| formula | symmetry | theory | spontaneous magnetization [T] | degree of spin polarisation at the Fermi energy [%] |
|---|---|---|---|---|
| Fe3NiPt2 | C2/m | r2SCAN meta-GGA | 1.55 | -48 |